| formula | symmetry | system | functional | result |
|---|---|---|---|---|
| Sc4AlInN6 | Cmmm | neutral N vacancy (site 1 of 4), 24-atom cell | PBE | average outward movement of the atoms coordinating the defect site 0.041 Å; maximum atomic displacement in the host lattice 0.277 Å |
| delta-Ga2O3 | - | F-on-O substitution, site fraction 1/24 | r2SCAN | cell length a 9.325 Å; mean distance between the dopant and its 4 nearest neighbours 2.166 Å; per-atom volume change ΔV/V_0 1.975 % |
| (100) TiMo surface | Cmmm | 7.9 Å thick layer | LDA | electron work function 3.26 eV |
| CdInGaSe4 | I-4 | - | PBEsol | formation energy per atom -0.56 eV per atom |